DFT results

Crystal, Symmetry, System, Functional, Remark, Result
orthorhombic RuTi3, Immm, -, DFT-HSE06, -, calculated VBM–CBM gap 0.00 eV
Pd13Ni2, P-1, "(100) surface, 9.3 Å film", HISS, -, calculated VBM–CBM gap 0.00 eV
monoclinic Pd4Sc5Si6, C2/m, -, DFT-r2SCAN, -, DOS within ~0.4 eV of EF 0.295 states/eV per atom
triclinic Cu11CaSi, P-1, "neutral Cu-site vacancy (V_Cu) (next to 1 Ca, 12 Cu and 1 Si), simulation box of 26 atoms", DFT-r2SCAN, -, mean outward displacement of first-shell atoms from the defect site -0.002 Å; maximum host-atom displacement 0.172 Å
hexagonal NbTaC2, P-6m2, "neutral N at an interstitial site (N_i), 32-atom supercell, referenced to the pure elements", PET-OMat-S (machine-learned potential), -, ΔEf 1.61 eV
orthorhombic strontium orthostannate(110) slab, Cmce, slab thickness = 13.0 Å, DFT-HSE06, -, E_vac − E_VBM 6.24 eV
rhombohedral AlB3N4, R3m, "As incorporated on the N sublattice (As_N) (site 2 of 4), 25% As doping", GFN1-xTB (tight binding), -, calculated largest Eg near the Fermi energy 0.633 eV; calculated HOMO-LUMO energy gap ΔEHL 0.633 eV
orthorhombic CdLaCsTe3, Cmcm, "neutral Te-site vacancy (V_Te) (4-fold site), 36-atom supercell, referenced to the pure elements", DFT-HSE06, doubtful: it includes the strain energy of another functional's geometry, ΔEf 2.81 eV